PET-OMat-S (machine-learned potential) gives SnGe5SeTe5 in Cm, No. 8 (uniaxial strain ε = +1.5% along [001]) a strain energy E_s of 0.829 meV atom⁻¹ and an applied uniaxial stress (σ > 0 for tension) of 0.653 GPa.
r2SCAN meta-GGA gives Ta4Rh in I4/m, No. 87 (ε_biax = +3% in the (001) plane, all other strains zero) (remark: doubtful) a strain energy E_s of 44.49 meV atom⁻¹.
MEAM (force field) predicts that Fe3Ni5 in R-3m (-1.6% biaxial strain in the (0001) plane) has a strain energy E_s of 7.014 meV atom⁻¹ and an average in-plane stress (tensile positive) of -6.470 GPa.
SevenNet-0 (machine-learned potential) gives Ca4Ni4Al in C2/m, No. 12 (ε_biax = +1.5% in the (010) plane, all other strains zero) a strain energy E_s of 3.183 meV atom⁻¹ and an average in-plane stress (tensile positive) of 1.594 GPa.